Simulation summary

orthorhombic C₁₆Ca₃Mg₅ [Fmmm] was studied in r2SCAN, where its electron effective mass equals 0.47 m0. A neutral In interstitial in Ca5InGa2 [Fmmm] (32-atom cell, from the pure elements) was studied in SevenNet-0 (machine-learned potential), where its energy of formation equals 0.29 eV. The (110) surface of Rh4PtGa5 [P4/mmm] (4.1 Å film) was studied in r²SCAN+SOC (remark: doubtful), where its mean density of states in a window of roughly ±0.2 eV centred on E_F equals 0.463 states/eV per atom. A neutral Vac_Ga center (site 1 of 2) in tetragonal Ga₃Mg [I4/mmm] (cell size N_atoms = 36) was studied in r2SCAN, where its mean density of states in a window of roughly ±0.4 eV centred on E_F equals 0.358 states/eV per atom. rhombohedral O₆PbSr₂Zr [R3] was studied in PBEsol, where its enthalpy of formation equals -2.58 eV/atom. Within vdW-DF-cx, the (11-20) surface of CaIrGaAl [R3m] (12.8 Å film) is found to have a calculated band gap of 0.00 eV. Within r2SCAN, tetragonal Cs₃O₄Re [I4̄2m] is found to have a calculated maximum gap around the Fermi energy of 2.256 eV and a calculated HOMO-LUMO energy gap ΔE_HL of 2.256 eV. monoclinic Cu₁₀InRh [Cm] was studied in PET-OMAD-S (machine-learned potential), where its polycrystalline transverse sound velocity equals 2.190 km s⁻¹ and its θ_D from the mean sound velocity equals 317.8 K. Within mBEEF, Ca substituting for K in KLaTa2O6 [Fm-3m] (1 in 4) is found to have a mean density of states in a window of roughly ±0.4 eV centred on E_F of 0.300 states/eV per atom. Within MACE-MPA-0 (machine-learned potential), the (101) facet of tetragonal CoTi₄Zr [P4/mmm] (slab thickness = 11.4 Å) is found to have a surface formation energy of 1.87 J/m². Within PBEsol, orthorhombic CdPbSn₂Te₄ [Cmmm] is found to have a V/N of 30.3 Å³ per atom. Within optPBE-vdW, triclinic Ag₂CdS₂Se₂Sn [P1] is found to have a V/N of 27.3 Å³ per atom. A freestanding sheet of monoclinic Hf₃S₄Te₂ [C2/m] (thickness 1 layer) was studied in rVV10, where its VBM depth below vacuum equals 5.09 eV. The (101) facet of tetragonal AsHf₄Ir [P4/mcc] (slab thickness = 4.2 Å) was studied in PET-OMat-S (machine-learned potential), where its surface formation energy equals 1.59 J/m². Within PBEsol+SOC, a neutral Vac_Rb center in cubic KO₆RbU₂ [Fm3̄m] (cell size N_atoms = 40) (remark: doubtful: the moment doesn't fit the electron count, so bands are partly filled on this k-mesh) is found to have a total spin magnetic moment of the cell of 5.116 Bohr magnetons, a maximum spin magnetic moment on a single atom of 0.691 Bohr magnetons and a largest absolute orbital contribution to an atom's magnetic moment of 0.872 Bohr magnetons. MgPbSSe [P-6m2] was studied in PET-OMat-S (machine-learned potential), where its bulk elastic modulus equals 55 GPa.